2H-MoTe2 in P63/mmc; HSE06, on the structure from r²SCAN+D4; electronic permittivity in HSE06: 14.71 [observed: electronic permittivity = 20.3 (2H, in the basal plane, infrared reflectivity)]
alpha-PbO2-type TiO2; HSE06, on the structure from r²SCANh; electronic permittivity in HSE06: 5.91 [observed: TiO2 (rutile, P42/mnm): electronic permittivity = 7.37 (weighted mean over directions)]
NaGa(CN2)2 in Pnma; HSE06, on the structure from r²SCAN+rVV10; electronic permittivity in HSE06: 3.01
Nb2MoO8 in Cm; HSE06, on the structure from r²SCAN+rVV10; electronic permittivity in HSE06: 5.51
BiIn2S4 in P4/nnc; HSE06, on the structure from r²SCAN; electronic permittivity in HSE06: 6.03
GdAu3O6 in I41/a; HSE06, on the structure from r²SCAN; electronic permittivity in HSE06: 5.74
columbite-type CaNb2O6; HSE06, on the structure from r²SCAN; electronic permittivity in HSE06: 4.12
HgAsP in R3m; HSE06, on the structure from r²SCAN+rVV10; electronic permittivity in HSE06: 13.26
KAsP2O7 in P21/c; HSE06, on the structure from r²SCAN; electronic permittivity in HSE06: 2.61
pyrochlore Y2Ti2O7 in Fd-3m; HSE06, on the structure from HSEsol; electronic permittivity in HSE06: 4.85
Li3Ti4PdPt3In3Sn in R3m; HSE06, on the structure from r²SCAN+rVV10; electronic permittivity in HSE06: 19.43
BiMgAlS4 in P4/nnc; HSE06, on the structure from r²SCAN; electronic permittivity in HSE06: 6.71
CdZn3Si4As8 in P-4; HSE06, on the structure from r²SCANh; electronic permittivity in HSE06: 10.34
HgZnSi2As3P in P1; HSE06, on the structure from r²SCANh; electronic permittivity in HSE06: 11.20
Sr2B6O11 in P-1; HSE06, on the structure from r²SCAN+rVV10; electronic permittivity in HSE06: 2.40
CsLiZrS3 in Cmcm; HSE06, on the structure from HSEsol; electronic permittivity in HSE06: 5.40